First-principles data

FeSn(BO3)2 in P-1
functional: r2SCAN+U
constant-volume specific heat capacity at 298 K: 0.533 J/(g K)

scheelite-type AgTcO4 in I41/a, holes
functional: HSE06 with spin–orbit coupling
S (600 K, doping 1e+18 cm⁻³): 823 uV/K
S (600 K, doping 1e+19 cm⁻³): 625 uV/K
S (600 K, doping 1e+20 cm⁻³): 426 uV/K
S (600 K, doping 1e+21 cm⁻³): 227 uV/K

BaAg2TiSe3S in P1, electrons
functional: r2SCAN with spin–orbit coupling
remark: The undoped crystal's own electrons and holes change the coefficient by 10 μV/K or more up to 10¹⁸ per cm³ at 600 K and up to 10¹⁹ at 900 K, and the second set's often at heavier doping and lower temperature too. Those values, of which some even have their sign reversed, hang on the gap, and on giving electrons and holes the same relaxation time. r2SCAN usually makes a gap too narrow. HSE06 gives these bands a gap of 1.33 eV
S (900 K, doping 1e+18 cm⁻³): 188 uV/K
S (900 K, doping 1e+19 cm⁻³): -424 uV/K
S (900 K, doping 1e+20 cm⁻³): -352 uV/K
S (900 K, doping 1e+21 cm⁻³): -171 uV/K

Ba3Cu2RuO9 in P-3m1, at 300 kelvin
functional: r²SCAN
remark: metallic, and in good metals electrons carry most of the heat; the lattice part leaves out scattering by electrons, so may be too high
intragrain lattice thermal conductivity along a for a grain size of 100 nm: 1.9 W/m-K
intragranular κ_lat along the b axis (grain size 100 nm): 1.9 W/m-K
grain-interior phonon thermal conductivity parallel to c at 100 nm grain size: 1.8 W/m-K